At the r2SCAN level, Al4O4TeSe in Cmmm, orthorhombic shows a volume of 13.0 Å³/atom. At the PBE level, NbRuCo in Imma, orthorhombic ((100) in-plane biaxial strain of +2%) shows a density of states within about 0.2 eV of the Fermi level of 1.418 states/eV per atom. At the PBE level, tetragonal PbTiO3 (remark: doubtful: it relaxed to a cell whose proportions differ from the given one's by over 8%) shows a hole mass (harmonic mean over directions) of 0.557 m_e. According to GFN1-xTB (tight binding), wurtzite SiC (starting prototype: wurtzite) has a calculated smallest direct gap of 4.218 eV. Measurements on SiC (3C, F-43m) find a smallest direct gap of 6.0 eV (298 K).